Computed values

crystal	symmetry	case	functional	remark	result
Ga4NiRu2La(10-10) slab	R-3m, rhombohedral	film 3.6 angstroms in thickness	DFT-r2SCAN	-	mean distance to the nearest neighbour 2.385 Å; distance between the film's outermost nuclei 4.122 Å; shortest distance between two atoms 2.289 Å
Au4Nb	I4/mmm, tetragonal	-	HSEsol	-	calculated band gap 0.00 eV
GaRu3Ti2	P-3m1, trigonal	-	r2SCAN+SOC	-	density of states within about 0.4 eV of the Fermi level 0.546 states/eV per atom
Au3TiMg2	P4/mmm, tetragonal	-	DFT-PBEsol	without LO-TO splitting	top optical phonon 256 cm⁻¹
AlAuCaSr(010) slab	Amm2, orthorhombic	film 4.4 angstroms in thickness	DFT-HSE06	-	work function 2.36 eV
NiCoCa2N2	Pmmm, orthorhombic	-	DFT-r2SCAN	doubtful: the cells may be in different spin or electronic states, so their differences needn't come from the stated change	density of states within about 0.4 eV of the Fermi level 0.541 states/eV per atom
Li2Ti3O7	P21/m	Ta substituting for Ti (site 3 of 3), 1 in 12	DFT-HSE06	doubtful	net spin moment of the cell 0.000 μB; largest spin moment on one atom 0.234 μB
AlCa2O4	I4/mmm, tetragonal	neutral calcium interstitial (Ca_i), 35 atoms per supercell	DFT-HSE06	-	density of states within about 0.4 eV of the Fermi level 0.456 states/eV per atom